First-principles data

compound & symmetry & case & functional & remark & result \\
\hline
gas-phase reaction Pt(iPr-amd)2 + H2O → Pt(OH)(iPr-amd) + HiPr-amd & - & iPr-amd: N,N'-diisopropylacetamidinato & transition-state theory on ωB97M-V//PBE0-D3(BJ) & not checked against measurements; the saddle lies below the separated products; the barrier from the reactants' complex may be much higher & log10 of the rate per molecule in s⁻¹ under 100 Pa of the co-reactant (200 °C) -5.6; log10 of the rate per molecule in s⁻¹ under 100 Pa of the co-reactant (300 °C) -4.3; log10 of the rate per molecule in s⁻¹ under 100 Pa of the co-reactant (400 °C) -3.4 \\
clean Cu(111) & - & reaction CoCp2 → Co(C5H5)* + C5H5* (CoCp2 = bis(cyclopentadienyl)cobalt), slab cell with a surface area of 0.88 nm² & r2SCAN+rVV10 & this method missed its lab check on barriers; a higher saddle may lie on the way; an unconfirmed saddle & activation barrier (from the adsorbed state) 1.29 eV; transition-state energy (relative to the separated reactants) 0.15 eV \\
Al1 Cu1 & C2/m, #12 & random substitution of aluminum by copper, concentration 6% on the aluminum sublattice, 3.0 per 100 sites overall & PBEsol & - & density 5.70 g/cm³; volume change from the perfect crystal with as many sites (uncertain by 0.5 points or more) -0.8 % \\
InMe3 adsorbed on β-Si3N4(0001) with 6.0 OH and 6.0 NH per nm² & - & molecularly adsorbed at 0.67 per nm² & rev-vdW-DF2//r2SCAN+rVV10 & not checked against measurements; the surface is metastable, as it has a lower form & adsorption energy (negative if bound) -0.63 eV \\
chd adsorbed on Ru(0001) & - & chd: 1,3-cyclohexadiene & rev-vdW-DF2 & - & zero-point energy change on adsorption -0.04 eV; net Bader charge on the adsorbate -0.30 e; work function change on adsorption (one adsorbate per 1.02 nm²) -1.09 eV; highest harmonic wavenumber of the adsorbate 3047 cm-1 \\
monoclinic ZrO2 & P21/c & interstitial O, in its lowest form at each charge & DD-r2SCAN & not checked against measurements & relaxation volume (charge +2, Fermi level at the valence band top) 3.2 Å³; relaxation volume (charge +2, Fermi level at the conduction band bottom) 3.8 Å³; slope of the formation energy with tensile biaxial strain in the (001) plane (charge +2, Fermi level at the valence band top) -67 meV/%; slope of the formation energy with tensile strain under uniaxial stress along [100] (charge +2, Fermi level at the valence band top) 22 meV/% \\
formation of Sc(N(CH₃)₂)Cl₂ and SiH₃Cl from ScCl₃ and SiH₃N(CH₃)₂ by gas-phase ligand exchange & - & - & CCSD(T)//ωB97X-D3(BJ) & not checked against measurements & reaction enthalpy at 298 K 39.0 kJ/mol \\
Pt(MeCp)Me3 adsorbed on Si(100)-(2×1), with one Cl on each dimer atom & - & coverage 0.85 per nm², intact & r2SCAN+rVV10 & not checked against measurements & adsorption energy (negative if bound) -0.52 eV \\
α-cristobalite SiO2(101) with 4.9 single silanols per nm² & - & Al atom (bonded to C, and to O of the surface) of intact adsorbed AlMe, coverage 0.61 per nm² & r2SCAN ΔSCF on r2SCAN+rVV10 geometries & its lab check passed, but had no case like this; its calibration, in a metal, may not carry over & core-level Al 2p3/2 binding energy (from the vacuum level of the adsorbate-free surface, calibrated to one measured line) 78.56 eV \\
an O vacancy in amorphous InGaZnO4 (cooled at 270 K/ps) & - & 168-atom sample no. 2 & HSE06 & a learned potential made the glass; not checked against measurements; the RPA puts such levels lower in energy; corrected for the glass's own relaxation & transition level below conduction band (+2/0, between each charge's most stable site) -0.21 eV \\
Pb atom inserted into amorphous SiO₂ & - & net charge +2, Fermi energy at midgap, cell average over ground-state sites & DD-PBE0 on r2SCAN geometries & not checked against measurements; a learned potential made the glass & solution energy (against a free Pb atom) -1.39 eV \\
Al (aluminium) & Fm-3m, #225 & brittle cleavage along a (111) sheet of La solutes occupying Al lattice sites, 3.63 La atoms/nm² (1 per 4 primitive surface cells), charge-neutral supercell, cleaved between atomic layers 2.30 Å apart, La on the relaxed cleavage surface & r2SCAN & - & work function (of the face with La) 1.71 eV \\
amorphous In-Ga-Zn oxide (In:Ga:Zn = 1:2:1) & - & Zn atom (neighbours O at 1.89, 1.89 and 1.91 Å; H at 1.86 Å; nearest metal Zn at 3.04 Å; 1.86 Å from the defect) at an O vacancy holding two H (charge +1; as H2; the missing O was bonded to 2 In, 1 Ga and 1 Zn; nearest metals Zn at 2.3 Å, In at 2.3 Å, In at 2.5 Å, Ga at 2.5 Å and In at 3.3 Å) & r2SCAN & not checked against measurements; a learned potential made the glass; the isotropic part lacks core polarization; this form is never the stable one in HSE06 & isotropic ⁶⁷Zn hyperfine coupling 60.3 MHz; principal ⁶⁷Zn hyperfine value (smallest in size) 52.7 MHz; principal ⁶⁷Zn hyperfine value (middle in size) 54.5 MHz; principal ⁶⁷Zn hyperfine value (largest in size) 73.6 MHz \\
the aqueous cleavage of the Si-C bond of Si(OH)3-C2H5 (a cluster model of a low-k film, as made or after a plasma) by F⁻ & - & 3 further explicit waters, etchant at 1 mol/L, associative path & ωB97M-V/SMD//B3LYP-D4 & this method missed its lab check; the change with temperature is unreliable & Gibbs energy barrier at 80 °C (largest rise from the reactants or any minimum reached first) 182.6 kJ/mol; log10 of the Eyring rate per bond in s⁻¹ (80 °C, 1 mol/L of etchant) -14.1 \\
beta-ZrF₄ (100) & - & reaction Zr(CH3)2* + 2 F* → Zr vacancy + ZrF2(CH3)2(g) at a top Zr atom (originally bonded to 6 F), A = 1.54 nm² per surface cell & HSE06-D3(BJ)//r2SCAN+rVV10 & not checked against measurements & desorption energy of the etch product 2.98 eV \\
the gas-phase dissociation POBr2⁺ → PBr2 + O⁺ & - & - & ωB97M-V//ωB97X-D3(BJ) & not checked against measurements & dissociation energy at 0 K 9.99 eV \\